{"compound": "the reaction Ru(EtCp)(dmpd)* → Ru(cyclo[C(CH2CH3)CCHCHCH])(dmpd)* + H* on Ru(10-15) precovered with 5.9 CO per nm²", "system": "1.69 nm² cell, dmpd: 2,4-dimethylpentadienyl", "method": "harmonic transition-state theory on rev-vdW-DF2", "remark": "this method missed its lab check on clean surfaces' barriers; the barrier may be too high, as the path starts above the reactants' lowest state; any barrier to entering the layer is left out; may be too fast, as any rise to the separated fragments isn't counted", "log10 of the reaction probability per collision from the gas (300 °C, if the layer doesn't block it)": 0.0}
{"compound": "surface reaction HCOOH_ads → COOH_ads + H_ads on Mo(321) with 6.3 × 10¹⁴ cm⁻² of preadsorbed Br", "system": "1.11 nm² of surface per periodic cell", "method": "harmonic transition-state theory on optB88-vdW//rev-vdW-DF2", "remark": "the same calculation in rev-vdW-DF2 missed its lab check on clean surfaces' barriers; any barrier to entering the layer is left out", "log10 of the reaction probability per collision from the gas (300 °C, if the layer doesn't block it)": -1.1}
{"compound": "the reaction CF3CHO* → CF3CO* + H* on Ir(111) precovered with 2.9 I per nm²", "system": "1.03 nm² cell", "method": "harmonic transition-state theory on optB88-vdW//rev-vdW-DF2", "remark": "the same calculation in rev-vdW-DF2 missed its lab check on clean surfaces' barriers; any barrier to entering the layer is left out; only an estimate, as no saddle converged", "log10 of the reaction probability per collision from the gas (300 °C, if the layer doesn't block it)": 0.0}
{"compound": "surface reaction CH3OH_ads → CH2OH_ads + H_ads on Rh(111) with 11.9 × 10¹⁴ cm⁻² of preadsorbed O", "system": "1.01 nm² of surface per periodic cell", "method": "harmonic transition-state theory on r²SCAN+rVV10//rev-vdW-DF2", "remark": "the same calculation in rev-vdW-DF2 missed its lab check on clean surfaces' barriers; the barrier may be too high, as the path starts above the reactants' lowest state; any barrier to entering the layer is left out; the slab's lower magnetic state isn't used", "log10 of the reaction probability per collision from the gas (300 °C, if the layer doesn't block it)": -3.7}